Computed values

Calculations on the gas-phase reaction Rh(MeCp)(cod) → Rh(cod) + MeCp (cod: 1,5-cyclooctadiene) with a collision-limit estimate on r²SCAN-D4//PBE0-D3(BJ) (remark: not checked against measurements) yield a log10 of the upper-bound first-order rate constant (s⁻¹) in the high-pressure limit at 200 °C of -20.2, a log10 of the upper-bound first-order rate constant (s⁻¹) in the high-pressure limit at 300 °C of -13.0 and a log10 of the upper-bound first-order rate constant (s⁻¹) in the high-pressure limit at 400 °C of -7.9.